First-principles data

Task: estimate the HSE06 hybrid DFT result for Ba4Te3Se (Pm-3m).
Answer: computed band gap 2.42 eV

Task: estimate the r2SCAN+rVV10 result for rhombohedral Ga₃InPAs₃ (R3m) (+3% strain applied along the [11̄00] axis).
Answer: computed band gap 0.32 eV

Q: What does HSE12s give for monoclinic Pt₁₀TaHf (C2/m)?
A: The computed band gap is 0.00 eV.

Task: estimate the DFT (PBEsol) result for cubic NbAlCaSrO₆ (F4̄3m).
Answer: computed band gap 3.04 eV